Computed values

Within PBEsol, Ta2Ni3P3 (Amm2) is found to have a lowest plasma frequency of any direction of 2.01 eV, a highest plasma frequency of any direction of 2.54 eV, a root-mean-square Fermi velocity of 2.62 10⁵ m/s, a resistivity times mean free path of 28.2 10⁻¹⁶ Ω m², a resistivity times mean free path, along the best axis of 21.8 10⁻¹⁶ Ω m² and a resistivity times mean free path, along the worst axis of 34.5 10⁻¹⁶ Ω m².

MgHfH4 (R-3m) was studied in PBEsol, where its lowest plasma frequency of any direction equals 1.54 eV, its highest plasma frequency of any direction equals 5.39 eV, its root-mean-square Fermi velocity equals 7.35 10⁵ m/s, its resistivity times mean free path equals 18.0 10⁻¹⁶ Ω m², its resistivity times mean free path, along the best axis equals 12.5 10⁻¹⁶ Ω m² and its resistivity times mean free path, along the worst axis equals 157.6 10⁻¹⁶ Ω m².

ScB (R-3m) was studied in r²SCAN, where its lowest plasma frequency of any direction equals 3.72 eV, its highest plasma frequency of any direction equals 4.14 eV, its root-mean-square Fermi velocity equals 4.02 10⁵ m/s, its resistivity times mean free path equals 12.8 10⁻¹⁶ Ω m², its resistivity times mean free path, along the best axis equals 11.7 10⁻¹⁶ Ω m² and its resistivity times mean free path, along the worst axis equals 16.0 10⁻¹⁶ Ω m².

Within r2SCAN+rVV10, ordered CsHg₂.₅Cd₀.₅ (Amm2) is found to have a lowest plasma frequency of any direction of 2.67 eV, a highest plasma frequency of 5.31 eV, a root-mean-square Fermi velocity of 5.86 10⁵ m/s, a resistivity times mean free path of 22.1 10⁻¹⁶ Ω m², a resistivity times mean free path, along the best axis of 12.4 10⁻¹⁶ Ω m² and a resistivity times mean free path, along the worst axis of 38.7 10⁻¹⁶ Ω m².

Within PBEsol, BiNbS₂ (P6₃/mmc) is found to have a lowest plasma frequency of any direction of 1.79 eV, a highest plasma frequency of any direction of 5.97 eV, a root-mean-square Fermi velocity of 10.04 10⁵ m/s, a resistivity times mean free path of 21.8 10⁻¹⁶ Ω m², a resistivity times mean free path, along the best axis of 15.9 10⁻¹⁶ Ω m² and a resistivity times mean free path, along the worst axis of 88.3 10⁻¹⁶ Ω m².

Within r²SCAN, ThCr2Si2-type LuIr2Si2 (I4/mmm) is found to have a lowest plasma frequency of any direction of 3.99 eV, a highest plasma frequency of any direction of 5.57 eV, a root-mean-square Fermi velocity of 6.04 10⁵ m/s, a resistivity times mean free path of 16.5 10⁻¹⁶ Ω m², a resistivity times mean free path, along the best axis of 12.0 10⁻¹⁶ Ω m² and a resistivity times mean free path, along the worst axis of 20.4 10⁻¹⁶ Ω m².

SrAg₂Bi₂ (P4/nmm) was studied in PBE, where its lowest plasma frequency of any direction equals 1.68 eV, its highest plasma frequency of any direction equals 4.56 eV, its root-mean-square Fermi velocity equals 7.53 10⁵ m/s, its resistivity times mean free path equals 27.0 10⁻¹⁶ Ω m², its resistivity times mean free path, along the best axis equals 19.5 10⁻¹⁶ Ω m² and its resistivity times mean free path, along the worst axis equals 119.2 10⁻¹⁶ Ω m².

LiScSi (P-62m) was studied in r²SCAN, where its lowest plasma frequency of any direction equals 1.35 eV, its highest plasma frequency of any direction equals 2.12 eV, its root-mean-square Fermi velocity equals 4.34 10⁵ m/s, its resistivity times mean free path equals 80.7 10⁻¹⁶ Ω m², its resistivity times mean free path, along the best axis equals 52.2 10⁻¹⁶ Ω m² and its resistivity times mean free path, along the worst axis equals 110.9 10⁻¹⁶ Ω m².

Ta₂RuPd₂ (Immm) was studied in PBE, where its lowest plasma frequency of any direction equals 3.21 eV, its highest plasma frequency of any direction equals 5.25 eV, its root-mean-square Fermi velocity equals 4.04 10⁵ m/s, its resistivity times mean free path equals 10.1 10⁻¹⁶ Ω m², its resistivity times mean free path, along the best axis equals 7.9 10⁻¹⁶ Ω m² and its resistivity times mean free path, along the worst axis equals 20.6 10⁻¹⁶ Ω m².

Within PBE, AuBe₁₂ (I4/mmm) is found to have a lowest plasma frequency of any direction of 4.25 eV, a highest plasma frequency of any direction of 5.03 eV, a root-mean-square Fermi velocity of 5.47 10⁵ m/s, a resistivity times mean free path of 14.1 10⁻¹⁶ Ω m², a resistivity times mean free path, along the best axis of 11.9 10⁻¹⁶ Ω m² and a resistivity times mean free path, along the worst axis of 15.5 10⁻¹⁶ Ω m².

Within PBE, Sc₆RuSb₂ (P-62m) is found to have a lowest plasma frequency of any direction of 2.01 eV, a highest plasma frequency of any direction of 2.30 eV, a root-mean-square Fermi velocity of 1.87 10⁵ m/s, a resistivity times mean free path of 21.9 10⁻¹⁶ Ω m², a resistivity times mean free path, along the best axis of 18.0 10⁻¹⁶ Ω m² and a resistivity times mean free path, along the worst axis of 24.6 10⁻¹⁶ Ω m².

ThFe₅ (P6/mmm) was studied in r²SCAN, where its lowest plasma frequency of any direction equals 4.03 eV, its highest plasma frequency of any direction equals 4.10 eV, its root-mean-square Fermi velocity equals 3.74 10⁵ m/s, its resistivity times mean free path equals 12.5 10⁻¹⁶ Ω m², its resistivity times mean free path, along the best axis equals 11.8 10⁻¹⁶ Ω m² and its resistivity times mean free path, along the worst axis equals 14.2 10⁻¹⁶ Ω m².